Simulation summary

compound; space group; system; theory; result
GeSiO4; C2; -; PBEsol; energy of formation -2.25 eV/atom
EuCo₂Si₂; No. 139; -1% biaxial strain in the (001) plane; PBE; strain normal to the (001) plane 0.948 %